## Co at the Σ5 (210)[001] symmetric tilt grain boundary in fcc Rh, substituting for Rh, 6.19 solute atoms per nm²
r2SCAN results
d_min(Co-Rh): 2.29 Å
Bader charge of the Co solute: 0.43 e
GB expansion along the plane normal, referenced to the clean GB: -0.21 Å
magnetic moment of the Co impurity: 2.14 μB